First-principles data

formula; case; functional; remark; average O 1s XPS binding-energy shift (initial-state approximation, referenced to the same atoms without the defect) [eV]
underdense amorphous InGaZnO4 of density 4.75 g/cm³; "19 O atoms (those within 4 Å of the defect) at an O vacancy holding one H (charge +1; as H on metal; the missing O was bonded to 2 Ga and 1 Zn; nearest metals Zn at 2.0 Å, Ga at 2.5 Å, Ga at 3.3 Å, In at 3.6 Å and In at 3.7 Å)"; DFT (r2SCAN); "not checked against measurements; a learned potential made the glass; includes a lasting rearrangement of the glass; without the cell's charged background, about 0.2 eV higher per unit of positive charge"; -0.10